compound, case, theory, d_NN(V–N) at q = -1 [Å], off-center displacement of V (charge state -1) [Å]
hexagonal boron nitride, vanadium at the B position, HSE, 1.92, 1.20